compound; symmetry; system; functional; σ_true (tension, ε = 15%) [GPa]; σ_true (tension, ε = 16.2%) [GPa]; σ_true (tension, ε = 17.5%) [GPa]
Al1 N1; P63mc; ordered alloy with Fe on 1 of 8 Al sites, hexagonal wurtzite, P3m1-symmetric Al7FeN8 cell with no net charge, stretched along [0001], free of lateral and shear stress; RPBE; 34.1; 33.9; 32.2